Relaxed structures from a DFT study of In on Hf's site near the interface of amorphous HfO2 on amorphous InGa3Zn2O8

They can include metastable forms and reference structures, such as a clean host or a free molecule. Learned potentials proposed many of the starting structures, and made any amorphous part.

A periodic cell (Ga60Hf79In21O320Zn40, net moment 1 μB), relaxed in HSE06:
520
Lattice="11 11 0 -11 11 0 0 0 25.96" pbc="T T T"
O -4.753 8.41 0.005
O 6.235 8.435 0.075
Ga 0.87 15.89 0.143
Ga 0.853 4.851 0.182
O 0.655 1.366 0.432
O 0.627 12.355 0.379
Ga 1.777 9.344 0.574
Ga -9.204 9.401 0.606
O 4.335 10.991 0.614
O 4.508 5.758 0.734
O -6.681 10.988 0.684
O 4.5 16.749 0.731
O -0.73 5.842 0.946
O 0.444 8.106 0.864
O -7.598 8.452 0.898
O 3.427 8.47 0.898
Zn 4.796 12.905 0.942
O -0.673 16.941 0.89
O 0.281 19.319 0.906
Zn -6.222 12.899 1.009
In -1.245 2.418 1.097
In -1.25 13.452 1.105
O 7.83 9.895 1.327
O -3.285 9.961 1.29
O 1.811 16.56 1.637
O 1.821 5.529 1.662
O -3.815 5.83 1.671
Zn -3.932 7.936 1.747
Zn -3.695 11.848 1.699
Zn 7.336 11.81 1.732
O -3.823 16.856 1.73
Zn 7.077 7.955 1.826
In -1.225 9.798 1.831
O 1.042 10.385 1.947
In -1.151 20.77 1.907
O -9.878 10.43 2.013
Ga -6.48 9.777 2.103
Ga 4.51 9.77 2.058
Ga 1.41 12.298 2.123
O 3.161 13.031 2.147
O -4.767 13.633 2.15
Zn -5.303 15.578 2.083
Zn 5.683 15.587 2.064
Ga -9.574 12.328 2.176
O -7.821 13.044 2.216
O 6.185 13.633 2.159
Ga 0.466 17.808 2.243
Ga 0.506 6.78 2.269
O -2.008 7.773 2.345
O 0.61 3.053 2.422
In 3.466 6.769 2.44
O 0.602 14.027 2.392
In 3.448 17.771 2.44
O -2.001 18.722 2.446
O -2.087 3.722 2.536
Ga -2.107 5.612 2.516
O 9.379 11.845 2.49
O -1.652 11.865 2.472
O -2.082 14.756 2.554
Ga -2.129 16.646 2.604
Zn 2.617 3.863 2.715
Zn 2.611 14.852 2.675
O -5.786 8.072 2.846
O 5.209 8.078 2.867
O 5.823 11.029 2.942
O -5.202 11.06 2.984
O 1.732 7.868 3.125
O 1.702 18.884 3.086
O 4.227 4.925 3.377
O 3.364 10.194 3.439
O 4.209 15.92 3.36
O -7.602 10.152 3.525
O -0.396 16.784 3.53
O -0.412 5.808 3.553
Zn -3.437 13.891 3.619
Zn 7.532 13.911 3.589
Ga 1.535 9.673 3.72
Zn -6.925 12.014 3.728
Zn 4.074 12.039 3.662
Ga -9.438 9.675 3.759
Ga 0.162 4.088 3.909
Ga 0.157 15.064 3.881
O -0.727 9.635 3.97
O -0.716 20.641 4.025
O 1.177 11.748 4.077
O -9.814 11.768 4.128
O -2.827 6.038 4.282
O -2.785 17.027 4.38
In -1.97 7.947 4.487
Ga -4.247 10.643 4.473
Ga 6.744 10.638 4.469
In -0.912 11.782 4.5
In 10.094 11.798 4.527
O 1.895 4.303 4.584
O 1.892 15.267 4.553
In -1.978 18.965 4.559
Ga -5.573 7.875 4.703
Ga 5.41 7.865 4.721
O -3.922 8.875 4.687
O 7.065 8.871 4.704
O 3.47 6.912 4.883
O 3.449 17.905 4.869
O -0.753 2.972 5.046
O 8.03 11.933 4.955
O -2.969 11.951 4.95
O -0.751 13.955 5.032
O -4.387 14.556 5.108
O 6.616 14.559 5.099
Ga 3.449 16.057 5.148
Ga 3.467 5.068 5.171
O -7.307 12.969 5.294
O 3.698 12.958 5.254
Ga -3.787 5.193 5.552
O 1.609 9.301 5.571
Ga -3.797 16.18 5.598
O 1.61 20.281 5.595
O -5.117 6.431 5.705
O 5.882 6.428 5.728
O -5.134 11.232 5.973
O 5.853 11.235 5.961
In -9.085 12.274 6.048
In 1.915 12.263 6.004
Ga 2.749 8.028 6.132
Ga 2.762 19.013 6.142
Zn -5.929 13.909 6.185
Zn 5.067 13.908 6.162
O -6.431 8.684 6.34
O 4.559 8.692 6.346
O -1.277 7.896 6.441
O -1.27 18.907 6.493
O -0.193 0.333 6.586
O -0.197 11.324 6.556
Zn 0.002 9.322 6.668
Zn 0.018 20.329 6.703
Ga -0.56 3.405 6.814
O 4.077 4.535 6.843
Ga -3.557 12.098 6.763
Ga 7.432 12.092 6.76
Ga -0.555 14.394 6.8
O 4.065 15.53 6.823
Ga -6.263 10.372 7.107
Ga 4.732 10.38 7.107
O 1.05 2.661 7.331
O -3.061 5.19 7.271
O -0.466 5.152 7.291
O 1.055 13.641 7.307
O -0.467 16.138 7.296
O -3.066 16.186 7.312
Zn -5.337 7.226 7.408
Zn 5.65 7.239 7.423
O -7.974 11.002 7.393
O 3.02 11.011 7.375
O -1.915 2.334 7.582
Ga -1.88 6.615 7.616
O -4.678 13.315 7.581
O -1.91 13.326 7.576
O 6.314 13.316 7.571
Ga -1.88 17.606 7.64
O 2.042 7.422 7.709
O 2.046 18.415 7.716
O -2.699 10.759 7.784
O 8.295 10.766 7.793
O -3.597 7.647 8.22
O 7.397 7.649 8.23
Ga -1.092 11.641 8.192
Ga 9.896 11.657 8.207
Zn 0.923 5.891 8.279
Zn 0.922 16.888 8.282
O -5.225 10.393 8.604
O 5.772 10.395 8.601
In -3.318 3.607 8.677
O 0.405 9.799 8.653
In -3.311 14.596 8.695
O 0.419 20.795 8.675
Ga 4.21 4.667 8.779
Ga -3.557 9.412 8.847
Ga 4.207 15.669 8.76
O -6.455 6.656 8.883
O 4.543 6.657 8.897
Ga 7.443 9.414 8.854
Ga -8.796 10.339 8.909
Ga 2.194 10.34 8.887
Zn 1.776 2.66 9.037
Zn 1.778 13.654 9.016
O 3.77 13.878 9.148
O -0.804 6.895 9.211
Zn -5.53 12.531 9.186
Zn 5.469 12.542 9.185
O -7.23 13.875 9.158
O -0.8 17.886 9.224
Ga 2.848 7.39 9.446
Ga 2.851 18.387 9.451
O 2.368 5.461 9.597
O -7.543 9.174 9.587
O 3.451 9.179 9.568
O -4.991 15.633 9.572
O 6.008 15.637 9.551
O 2.374 16.46 9.597
Ga -0.278 8.685 10.005
O -9.049 11.779 9.978
O 1.949 11.776 9.962
O -1.098 11.988 10.023
O 9.9 11.991 10.037
Ga -0.275 19.685 10.019
O -2.055 9.318 10.117
O 8.948 9.316 10.122
O -3.825 13.051 10.101
O 7.174 13.061 10.099
In -4.683 6.637 10.188
In 6.322 6.639 10.194
O -2.136 4.159 10.441
O -4.577 8.826 10.473
O 6.425 8.835 10.477
O -2.134 15.154 10.457
O 1.339 7.827 10.598
O 1.342 18.825 10.606
Ga -1.446 5.863 10.678
Ga -6.133 9.881 10.676
Ga 4.86 9.886 10.663
Ga -1.447 16.863 10.69
O 1.119 3.15 10.771
O -6.175 11.7 10.774
O 4.822 11.704 10.769
O 1.129 14.146 10.756
Ga -2.687 11.934 11.011
Ga 8.307 11.945 11.019
Zn -10.519 11.442 11.138
Zn 0.481 11.439 11.123
O -2.858 6.853 11.159
In -7.683 12.995 11.213
In 3.308 12.995 11.202
O -2.856 17.855 11.169
Ga 1.841 4.81 11.404
Ga 1.848 15.804 11.4
Zn -3.751 14.472 11.577
Zn 7.256 14.483 11.573
O 3.528 4.016 11.7
O -0.028 5.325 11.695
Ga -3.048 8.804 11.667
Ga 7.953 8.812 11.673
O 3.534 15.012 11.7
O -0.021 16.319 11.69
O 0.087 9.595 11.843
O -5.913 6.665 11.868
O 5.093 6.664 11.872
O 0.088 20.597 11.853
In -0.708 3.145 12.048
In -0.71 14.143 12.034
O -3.305 10.682 12.199
O 7.703 10.69 12.211
O -6.467 9.373 12.39
O 4.516 9.364 12.372
Ga 4.726 5.051 12.531
Ga 1.136 8.032 12.487
O -2.627 13.094 12.501
O 8.375 13.105 12.507
Ga 4.728 16.051 12.532
Ga 1.138 19.032 12.493
O 0 1.287 12.825
O 2.107 6.316 12.818
O -0.007 12.284 12.806
O 2.111 17.313 12.818
O -8.177 11.948 12.929
O 2.817 11.946 12.918
O -4.784 15.099 12.983
O 6.232 15.12 12.983
Zn -5.298 8.052 13.184
Zn 5.695 8.059 13.181
O 1.271 14.709 13.339
O 1.273 3.714 13.353
O -0.402 7.406 13.408
O -3.393 8.241 13.354
O 7.601 8.247 13.358
O -0.404 18.401 13.401
Zn -0.612 10.413 13.459
Zn 10.392 10.415 13.475
Zn -7.544 10.218 13.627
Zn 3.454 10.216 13.614
O -1.292 4.202 13.816
O -1.296 15.201 13.804
Hf 0.256 5.52 13.876
Hf 0.256 16.516 13.865
O 2.108 8.614 14.046
O 2.115 19.614 14.047
Hf 1.574 1.935 14.112
Hf -3.581 11.796 14.082
Hf 7.43 11.799 14.101
Hf 1.562 12.927 14.099
O 4.297 5.24 14.374
O 4.302 16.237 14.376
Zn -2.067 7.472 14.521
Zn -2.077 18.464 14.519
Hf 3.181 6.925 14.704
O -2.069 10.68 14.721
O 8.934 10.678 14.743
O -5.261 13.014 14.718
O 5.742 13.027 14.718
Hf 3.186 17.925 14.702
O -6.067 7.929 14.963
O 4.922 7.937 14.958
O -10.465 10.777 15.067
O 0.535 10.795 15.053
Hf -5.274 15.005 15.052
Hf 5.743 15.016 15.052
O -4.865 10.607 15.268
O 6.126 10.612 15.262
O -2.526 13.127 15.329
O 1.665 5.682 15.367
O 8.492 13.126 15.351
O 1.662 16.686 15.36
O -7.699 10.577 15.528
O 3.3 10.572 15.513
O -7.948 13.442 15.495
O 3.025 13.432 15.492
O -3.667 5.049 15.614
O -0.915 5.942 15.621
O -3.681 16.044 15.588
O -0.925 16.941 15.606
O 0.429 2.167 15.778
Hf -1.855 4.084 15.816
O 0.397 13.191 15.752
Hf -1.874 15.083 15.799
O -3.023 7.903 16.143
Hf 1.574 9.453 16.146
Hf -1.06 11.845 16.102
Hf 9.955 11.836 16.132
Hf -6.388 11.972 16.117
Hf 4.595 11.98 16.099
O -3.038 18.894 16.146
Hf -9.418 9.452 16.162
Hf -4.82 8.847 16.418
Hf 6.165 8.849 16.42
O 2.712 7.679 16.593
O 2.73 18.684 16.588
O 0.002 8.107 16.712
O -0.001 19.099 16.712
O -5.585 14.942 17.042
O 5.409 14.943 17.039
O -0.035 4.102 17.057
Hf 0.683 6.197 17.085
Hf 1.815 13.974 17.142
O -0.055 15.113 17.053
Hf 0.664 17.188 17.065
Hf 1.847 2.988 17.151
O -5.492 7.162 17.544
O 5.484 7.168 17.54
O -0.907 10.382 17.499
O 10.108 10.365 17.518
O -5.046 12.193 17.617
O 5.917 12.184 17.605
O -2.544 4.245 17.727
Hf -1.863 8.485 17.745
O -2.563 15.276 17.712
Hf -1.871 19.489 17.738
Hf -4.138 5.583 17.815
Hf -4.159 16.607 17.812
O -1.459 1.795 17.913
O -6.053 9.689 17.905
O -3.516 9.672 17.909
O 4.932 9.682 17.916
O 7.477 9.681 17.889
O -8.863 10.099 17.902
O 2.141 10.102 17.879
O -1.485 12.839 17.873
O -7.488 12.867 17.879
O 3.476 12.866 17.877
O 2.182 4.829 18.01
O 2.167 15.813 17.992
Hf -7.281 8.05 18.416
Hf 3.681 8.061 18.431
O 1.028 12.766 18.549
O 1.085 1.793 18.568
O -2.755 6.824 18.673
O -2.757 17.847 18.676
Hf -5.724 13.824 18.809
Hf 5.257 13.813 18.796
Hf -0.919 3.612 18.91
O -0.239 5.747 18.912
Hf -0.959 14.657 18.901
O -0.248 16.768 18.909
O 1.656 7.498 18.979
O 1.68 18.489 18.954
Hf -4.598 10.921 19.213
Hf 6.369 10.906 19.204
Hf -0.937 11.429 19.241
Hf 10.037 11.358 19.301
Hf -8.34 11.51 19.316
Hf 2.645 11.497 19.31
O -4.917 15.746 19.433
O 6.116 15.708 19.445
O -0.867 8.413 19.546
O 3.851 17.416 19.639
O -0.857 19.463 19.563
O 3.84 6.446 19.674
O -4.091 13.083 19.806
O 6.891 13.071 19.78
Hf 1.775 5.61 19.922
Hf 1.776 16.594 19.893
O -6.382 11.924 19.982
O 4.594 11.929 19.981
O -7.731 9.385 20.071
O 3.222 9.405 20.081
O -2.641 10.796 20.108
O 8.296 10.788 20.107
O -10.224 10.752 20.196
O 0.757 10.775 20.165
O 0.734 3.891 20.33
O -2.117 4.505 20.276
O 0.717 14.891 20.314
O -2.149 15.539 20.268
O -1.098 2.043 20.445
Hf -1.54 6.491 20.441
O -6.812 14.436 20.439
O 4.171 14.44 20.418
Hf -1.553 17.535 20.446
Hf 1.027 19.736 20.445
Hf 0.96 8.761 20.504
O -1.152 13.085 20.452
O -4.863 9.743 20.926
O 6.065 9.721 20.896
O -8.64 12.587 21.147
O 2.331 12.608 21.123
Hf 4.732 5.323 21.187
Hf 7.546 14.293 21.233
Hf 4.73 16.319 21.171
O 0.418 17.812 21.248
O 0.408 6.782 21.266
O -2.949 7.682 21.315
Hf -3.407 14.271 21.276
O -2.995 18.704 21.302
Hf 0.532 13.289 21.536
Hf 0.56 2.28 21.551
O 2.657 5.598 21.746
O 2.664 16.571 21.701
Hf 4.342 9.039 21.849
Hf -2.899 9.623 21.796
Hf 8.045 9.664 21.841
Hf -6.631 9.049 21.864
O -0.737 9.465 21.93
O -4.379 4.938 21.979
O -5.733 7.185 22.011
O 5.275 7.181 22.029
Hf -6.793 13.011 22.004
Hf 4.18 13.012 21.986
O -4.373 15.911 21.988
O -0.965 20.604 22.046
O 2.26 8.437 22.148
O 2.28 19.435 22.117
O -1.869 5.74 22.491
O -6.76 10.967 22.529
O 4.195 10.961 22.522
O -4.78 13.155 22.512
O 6.177 13.213 22.473
O -1.869 16.751 22.458
O -2.288 2.823 22.833
Hf -3.772 6.685 22.95
O -2.313 13.836 22.927
O -6.765 14.977 22.906
O 4.204 14.969 22.883
Hf -3.764 17.686 22.928
O 0.512 3.505 23.125
Hf 1.619 6.76 23.074
O 0.448 14.477 23.125
Hf 1.665 17.729 23.053
O 0.415 11.937 23.241
O 0.387 1.029 23.275
O 7.889 11.178 23.447
O -3.836 8.72 23.467
O 7.234 8.698 23.528
O -2.337 10.749 23.482
Hf -0.347 10.145 23.735
Hf -1.312 4.345 23.81
In 0.07 21.099 23.763
Hf -1.359 15.405 23.861
O 0.323 8.198 23.974
O -6.745 8.93 24.017
O 4.262 8.921 24.004
O -7.814 12.716 24.032
O 3.125 12.71 24.016
O 0.571 19.147 24.078
Hf 7.182 13.125 24.303
O 3.095 6.364 24.41
Hf -3.893 13.228 24.408
O 0.29 16.782 24.448
O 3.123 17.331 24.382
O 0.299 5.793 24.514
O -5.212 5.953 24.471
O 5.797 5.989 24.482
Hf 3.84 10.844 24.537
Hf -7.016 10.877 24.567
Hf 1.283 2.184 24.697
O -4.904 11.325 24.7
O 6.023 11.287 24.699
Hf 1.242 13.212 24.665
O -2.512 17.59 24.72
Hf 4.139 4.489 24.785
O -2.569 6.648 24.754
Hf 4.169 15.453 24.767
O -2.949 3.901 24.958
O 1.889 10.27 24.97
O -9.015 10.359 25.024
O -2.991 14.968 25.028
Hf -3.501 9.934 25.131
Hf 7.509 9.9 25.187
O -1.475 20.43 25.197
Hf 4.621 7.462 25.345
Hf -0.802 18.403 25.322
Hf -0.829 7.349 25.389
Hf -6.388 7.444 25.35
O -5.582 14.017 25.414
O 5.442 13.978 25.355
O -0.332 3.493 25.524
O 2.333 3.842 25.482
O -1.408 9.414 25.485
O -0.345 14.534 25.538
O 2.324 14.84 25.455
Zn -3.768 5.421 25.772
Zn -3.778 16.519 25.82
O -2.78 12.347 25.898
O 8.178 12.298 25.945
